Q: What does ωB97X-D3(BJ) give for the gas-phase protolysis Ni(CH2CHCH2)Cp + CH3C(O)OH → Ni(CH3C(O)O)Cp + CH3CHCH2?
A: The internuclear separation of the reacting Ni–C bond in the first reactant is 1.94 angstrom, the MBO of the reacting Ni–C bond in reactant 1 is 1.96, the first reactant's Hirshfeld charge on nickel is 0.10 e, the bond distance d(H–O) (reactant 2, reacting bond) is 0.97 angstrom and the H–O Mayer bond order in the second reactant (reacting bond) is 0.95.

Q: What does ωB97X-D3(BJ) give for the gas-phase protolysis Ni(CH2CHCH2)Cp + CH3CH(CH3)OH → Ni(CH3CH(CH3)O)Cp + CH3CHCH2?
A: The internuclear separation of the reacting Ni–C bond in the first reactant is 1.94 angstrom, the MBO of the reacting Ni–C bond in reactant 1 is 1.96, the first reactant's Hirshfeld charge on nickel is 0.10 e, the bond distance d(H–O) (reactant 2, reacting bond) is 0.96 angstrom and the H–O Mayer bond order in the second reactant (reacting bond) is 0.98.